zinc-blende SiGe, cobalt interstitial (Co_{i}), an ordered alloy, charge 0, spin 3/2, about Td symmetry, nucleus: Co with 4 Si at 2.44 to 2.45 Å and 6 Ge at 2.80 to 2.81 Å, part of the defect and with the most spin
functional: r2SCAN on HSE06 geometries
remark: not checked against measurements
quadrupole coupling eQVzz/h of ⁵⁹Co: 0.00 MHz

zircon-type hafnium silicate, cobalt substitutional on hafnium (Co_{Hf}), charge -2, spin 3/2, about Cs symmetry, nucleus: Co with 6 O at 2.05 to 2.33 Å, part of the defect and with the most spin
functional: DD-PBE0 on HSE06 geometries
remark: not checked against measurements
quadrupole coupling eQVzz/h of ⁵⁹Co: -74.8 MHz

baddeleyite (zirconia), cobalt substitutional on zirconium (Co_{Zr}), charge 0, spin 5/2, about C1 symmetry, nucleus: Co with 6 O at 1.84 to 2.15 Å, part of the defect and with the most spin
functional: PBEsol on HSE06 geometries
remark: not checked against measurements
quadrupole coupling eQVzz/h of ⁵⁹Co: 54.9 MHz